Simulation summary

| formula | system | functional | remark | result |
|---|---|---|---|---|
| unsupported (0001) nanosheet of 3 cation layers taken from the wurtzite polymorph of GaN (P6_3mc) | 2×2 cell, with 1 × (N³⁻ added on the positive face and N³⁻ taken off on the negative face) per 35 Å² cell | r2SCAN+rVV10 | not checked against measurements; unsure, as the film's gap is nearly or fully closed in r2SCAN+rVV10; rough | ΔE(S→T) 0.7 eV |
| the reaction CH2CCHCCH* → CHCCHCCH* + H* on Mo(321) | - | r2SCAN+rVV10//rev-vdW-DF2 | the same calculation in rev-vdW-DF2 missed its lab check | activation energy from the adsorbed reactant 0.35 eV; saddle-point energy with respect to the gaseous reactant -6.06 eV |
| α-alumina | C at the Al position, orientationally averaged, 1×10²⁰ cm⁻³ defects in the +1 charge state, C displaced from the lattice site on relaxation, without phonon–carrier scattering | HSE06 (partly with r2SCAN force constants) + T-matrix and Boltzmann transport | the same calculation in r2SCAN missed its lab check on dopants that give free carriers; the defect's scattering is probably a little low | LTC at room temperature with the defect modelled solely by changes in interatomic force constants 28.2 W m⁻¹ K⁻¹ |
| CH3O/NiAl(110), Al/Ni-terminated surface | periodic surface cell of 0.94 square nanometres | rev-vdW-DF2 | - | work function of the adsorbate-covered surface at 5.3 per nm² 2.89 eV; mean Bader partial charge summed over each adsorbate, at 5.3 adsorbates per square nanometer -0.90 e; work function of the adsorbate-covered surface at 6.4 per nm² 2.70 eV; mean Bader partial charge summed over each adsorbate, at 6.4 adsorbates per square nanometer -0.90 e; work function of the adsorbate-covered surface at 7.5 per nm² 2.84 eV; mean Bader partial charge summed over each adsorbate, at 7.5 adsorbates per square nanometer -0.88 e |
| Cl transfer from TiCpCl3* to AlCl3* giving TiCpCl2* and AlCl4* on Al-terminated γ-TiAl(110) | - | optB88-vdW//rev-vdW-DF2 | this method puts whole depositions too far uphill | ΔE of reaction with adsorbates at infinite separation -0.48 eV |
| fluorine-passivated wurtzite ZnO(10-10) with 11.9 fluorine atoms per nm² | reaction Zn* + 2 F* + NH3(g) → Zn vacancy + ZnF(NH2)(g) + HF(g) at a top Zn atom (originally bonded to 4 F and 1 O), in-plane supercell area: 1.34 nm2 | r2SCAN+rVV10 | this method missed its lab check on which materials etch; the surface is metastable, as it has a lower form | overall reaction energy per atom removed 3.22 eV |
| H–P bond cleavage in adsorbed PH on Co(0001), leaving H* and P* | - | harmonic transition-state theory on optB88-vdW//rev-vdW-DF2 | the same calculation in rev-vdW-DF2 missed its lab check on barriers; the path may rise further; only an estimate, as no saddle converged | log10(k1/s⁻¹), forward step, T = 200 °C 11.6; log10(k1/s⁻¹), forward step, T = 300 °C 11.9; log10(k1/s⁻¹), forward step, T = 400 °C 12.1; log10 of the site-normalized backward rate constant in s⁻¹ at unit coverages, 300 °C 7.2 |
| InGaZnO4 (amorphous, low density, 5.24 g/cm³) | O atom (bonded to 1 Ga and 3 Zn; 3.57 Å from the defect) at an O vacancy (charge +2; the missing O was bonded to 2 In and 2 Zn; nearest metals Zn at 2.3 Å, In at 2.5 Å, Zn at 3.1 Å, Ga at 3.3 Å and In at 3.3 Å) | HSE06 on r2SCAN geometries | such values missed their lab check; a learned potential made the glass | NQCC C_Q for ¹⁷O -3.60 MHz |